Simulation summary

With r²SCAN, we obtain for Cr2ZnGe (I4/mcm) a volume of 14.8 Å³/atom.
Calculations on Ra2Ba4Au3Sb3 (P-3m1) with r2SCAN+rVV10 yield a volume of 35.3 Å³/atom.